Within SevenNet-l3i5 (machine-learned potential), ordered ZnTe0.25Se0.5S0.25 (No. 111) is found to have an incompressibility of 56 GPa.
rosiaite-type SrSb2O6 was studied in DFT (PBEsol), where its incompressibility equals 97 GPa.
Within SevenNet-0 (machine-learned potential), Ca3MgTe8 (No. 148) is found to have an incompressibility of 33 GPa.
Within PET-MAD-S 1.6 (machine-learned potential), ordered Al0.8In0.2As0.6Sb0.4 (No. 8) is found to have an incompressibility of 57 GPa.
ReMoWO9 (No. 156) was studied in MACE-MPA-0 (machine-learned potential), where its incompressibility equals 162 GPa.
TiSnSe4O12 (P-1) was studied in SevenNet-0 (machine-learned potential), where its incompressibility equals 29 GPa.
Sc5Al3N8 (Cmm2) was studied in PET-MAD-S 1.6+D3(BJ) (machine-learned potential), where its incompressibility equals 220 GPa.
Within SevenNet-0 (machine-learned potential), HfFePb (P-62m) is found to have an incompressibility of 103 GPa.